Computed values

At the DFT-r2SCAN level, an In atom (bonded to 6 O; 3.00 Å from the defect) at an O vacancy holding one H (charge -1; as H on metal; the missing O was bonded to 1 In and 2 Ga; nearest metals Ga at 1.7 Å, Ga at 1.9 Å, In at 1.9 Å, In at 3.2 Å and In at 3.3 Å) in amorphous indium-gallium oxide (2:1 In:Ga) (remark: such values missed their lab check, which had only other elements; a learned potential made the glass; it may ionize in a larger cell; metals trap two of the electrons, and in HSE06 such forms are almost never as stable as charge +1) shows a ¹¹⁵In NMR quadrupolar coupling parameter C_Q of 149 MHz and a quadrupolar asymmetry of 0.23. At the HSE06 on r2SCAN geometries level, InN (P63mc) with Sn on 6.25% of the In sites (2.0×10²¹ cm⁻³) (periodic array of neutral dopants, at the undoped r2SCAN lattice, no spin-orbit coupling) (remark: this method missed its lab check) shows a Fermi level with the valence band maximum set to zero of 2.571 eV, a shift of the absorption edge to higher energy of 2.191 eV, an electron Drude effective mass of 0.512 m₀ and an unscreened plasma frequency of 2.32 eV. According to r2SCAN+rVV10, polar orthorhombic (Pca21) ZrO2 with Y on 3.12% of the cation sites and H on 1.56% of the anion sites (stress-free, one quasi-random Zr31YO63H cell, uniform polarization reversal with the polar and spacer layers swapping roles) (remark: this method missed its lab check; real films switch at far lower fields) has a forward intrinsic coercive field (maximum-slope estimate from the switching path) of 9.6 MV/cm and an E_c,int from the path's maximum slope, backward direction of 9.4 MV/cm. At the DFT-HSE06 level, Ga on Al's site next to a vacancy of Al in wurtzite AlN in P63mc (charge -1, spin 1, about C1 symmetry, nucleus: N with 2 Al at 1.86 Å and 1 Ga at 1.92 Å, 3.53 Å from the atom with the most spin) shows a smallest-magnitude principal value of the ¹⁴N hyperfine tensor of -1.53 MHz, a principal component of A(¹⁴N) with the second-largest magnitude of -1.82 MHz, a ¹⁴N HFC tensor principal value of greatest magnitude of 53.4 MHz and a core polarisation term of the ¹⁴N isotropic HFCC of -18.4 MHz. According to r2SCAN + harmonic transition-state theory, interstitial oxygen (O(i)) diffusion in niobium diboride in #191 (fast-diffusion direction, parallel to the (001) plane) (remark: not checked against measurements; the real crystal is probably full of vacancies, unlike this ideal one; most of the impurity would be trapped at vacancies, so a measured diffusivity would be lower) has a log₁₀ D (D in m²/s) at 100 °C of -19.8, a log₁₀ D (D in m²/s) at 400 °C of -14.0, a log₁₀ D (D in m²/s) at 800 °C of -11.4, an activation energy for diffusion from the Arrhenius slope at 400 °C of 0.96 eV and a log₁₀[D₀/(m² s⁻¹)] at 400 °C of -6.9. At the PBE0-D3(BJ)/SMD//B3LYP-D4 level, the aqueous cleavage of the Si-Si bond of SiH2(NH2)-SiH3 (a cluster model of silicon-rich nitride) by water (associative reaction in pure water with 3 more waters included explicitly) (remark: this method missed its lab check) shows a ΔG‡ at 25 °C (maximum rise in G from the reactants or any prior minimum) of 71.3 kJ mol⁻¹ and a per-bond log10 TST rate (rate in s⁻¹) in water alone at T = 25 °C of 0.3. According to r2SCAN on r2SCAN+rVV10 geometries, a Cl atom (bonded to Ta; one of 5 alike) of intact adsorbed TaCl5 on Si(100)-(2×1):H,NH2 with one of each on every dimer and all NH2 along the same edge of the row (adsorption density 0.85 nm⁻²) has a Cl Bader charge (ground state) of -0.55 e and a range of initial-state Cl 2p3/2 core-level shifts among like atoms (max − min) of 0.31 eV. According to r2SCAN ΔSCF on r2SCAN+rVV10 geometries, a C atom (bonded to H and 2 O) of intact adsorbed HCOOH on chlorinated (-111) surface of monoclinic HfO2 carrying 2.3 terminal (singly bonded) and 6.9 bridging Cl per nm² (adsorption density 0.76 nm⁻²) (remark: its lab check passed, but had no case like this; less sure, as electrons probably drifted into a level that the hole pulls down) has a C 1s binding energy (referenced to the vacuum level of the adsorbate-free surface, calibrated to one measured line) of 295.36 eV. At the DFT-HSE06 level, the arsenic-manganese pair (AsN–MnGa) in gallium nitride (charge +1, spin 3/2, about Cs symmetry, nucleus: N with 1 Mn at 1.90 Å and 3 Ga at 1.98 Å, 1.9 Å from the atom with the most spin) shows a smallest-magnitude principal value of the ¹⁴N hyperfine tensor of -1.99 MHz, a principal component of A(¹⁴N) with the second-largest magnitude of -2.41 MHz, a ¹⁴N HFC tensor principal value of greatest magnitude of -10.6 MHz and a core polarisation term of the ¹⁴N isotropic HFCC of 2.05 MHz. According to LAK with a full core hole on r2SCAN geometries, an O atom (neighbours Ga at 1.96 Å (which has 4 O), Zn at 2.00 Å (4 O), Ga at 2.01 Å (5 O), In at 2.40 Å (6 O)) in amorphous In-Ga-Zn oxide (In:Ga:Zn = 4:2:3) (defect-free, quenched sample 5, 1 eV broadening, energy scale calibrated to ZnO's measured peak) (remark: such values missed their lab check; a learned potential made the glass) has an onset energy of the oxygen K-edge NEXAFS spectrum at the 0.25 Mb level of 532.38 eV, an absorption-weighted mean photon energy ⟨E⟩ at the O K edge from 528 to 548 eV of 538.36 eV, an energy of the 1st of 2 peaks in the oxygen K-edge X-ray absorption spectrum of 534.4 eV and an absorption peak position E_peak at the O K edge (peak 2 of 2) of 538.6 eV. According to LC-ωPBE-D3(BJ)/SMD//B3LYP-D4, the Ti-N bond-breaking reaction in wet etching of an oxidized titanium nitride surface (modeled as the cluster Ti(OH)3-NHTi(OH)3) by aqueous HBr (route starting with metal binding of the new group, in 1 M pre-associated etchant with 3 extra explicit solvent waters) (remark: this method missed its lab check; includes the metal's uptake of water; the metal may hold too few waters; forms with a further bridge, which can be much lower, were left out) has a Gibbs free energy of the reactant complex relative to the separated reactants at 25 °C of -56.6 kJ mol⁻¹, a relative Gibbs energy of TS1 (Ti-Br formation, 25 °C, separated reactants taken as zero) of -36.2 kJ mol⁻¹, a Gibbs free energy change from the separated reactants to the bond-intact intermediate bearing a new non-water ligand on the metal center at 25 °C of -48.6 kJ mol⁻¹ and a relative Gibbs energy of the post-reaction complex (25 °C, separated reactants as zero) of -105.4 kJ mol⁻¹. According to r2SCAN-D4//ωB97X-D3(BJ), the reactant complex of the gas-phase abstraction Pt(CH3)2(cod) + F → Pt(CH2)(CH3)(cod) + HF (doublet; cod: 1,5-cyclooctadiene) (remark: not checked against measurements) has a H − H(separated reactants) at 298 K of -219.0 kJ mol⁻¹. At the optB88-vdW//rev-vdW-DF2 level, HCl on the Ni-terminated (100) surface of δ-Ni2Si (axes b < a < c) bearing 9.6 SiCl species per nm² (supercell area of 1.05 nm²) (remark: the same calculation in rev-vdW-DF2 missed its lab check on clean surfaces; an adsorbed state may be short-lived; it binds differently on the clean surface) shows an adsorption energy difference from the bare surface (positive if weaker) of 0.24 eV. According to DFT-HSE06, Mn on Si's site in zinc-blende SiGe in F-43m (an ordered alloy, charge -1, spin 2, about Cs symmetry, nucleus: Si with 4 Ge at 2.39 to 2.41 Å, 3.94 Å from the atom with the most spin, mean of 2 alike) (remark: may be spin-contaminated; the isotropic part lacks core polarization) has a smallest-magnitude principal value of the ²⁹Si hyperfine tensor of -3.59 MHz, a ²⁹Si hyperfine parameter A_2 (principal values ordered by magnitude) of -4.11 MHz and a ²⁹Si HF tensor principal value A_ii (largest in magnitude) of -4.61 MHz. According to DFT-r2SCAN, an O atom (bonded to 4 In; 3.30 Å from the defect) at an O vacancy holding two H (charge +2; as one H on metal and a hydroxyl; the missing O was bonded to 4 In; nearest metals In at 2.1 Å, In at 2.3 Å, In at 2.5 Å, In at 2.6 Å and Ga at 3.3 Å) in amorphous InGaZnO_x (In/Ga/Zn molar ratio 4/1/1) (remark: not checked against measurements; a learned potential made the glass; without the cell's charged background, about 0.2 eV higher per unit of positive charge; with the core hole its sign may differ) has an O 1s binding energy shift without final-state effects, relative to the O average in the defect-free film of 0.31 eV and an initial-state O 1s core-level binding energy shift relative to the same atom in the defect-free structure of 0.13 eV. According to DFT-PBEsol, the band of the bend of OH bonded to Si (mixed with the Si-O stretch of OH bonded to Si; motion of the slab's own bonds; the lower in wavenumber of 2 such; one mode per cell) at the reacting site before the step O-MoCl4* + H2O → O-MoCl3(OH)* + HCl (earlier: MoCl5 binds at O-H and loses Cl as HCl) on α-cristobalite SiO2(101) with 4.9 single silanols per nm² (1.6 nm² cell) (remark: not checked against measurements) has an IR intensity per cell with the field normal to the surface of 2.0 km/mol.